{"formula": "OH-terminated α-cristobalite SiO2(101) with 4.9 single Si-OH groups per nm²", "case": "band of the O-H stretch of weakly hydrogen-bonded OH bonded to Si (2 modes per cell) at the reacting site before the step B-O-H* + HfCl4 → B-O-HfCl3* + HCl (earlier: BCl3 binds at O-H and loses Cl as HCl, then H2O replaces the grafted group's Cl with OH, releasing HCl (twice)), cell covering 1.6 square nanometres", "xc": "DFT-PBEsol", "mean length of the stretching bonds [Å]": 0.980}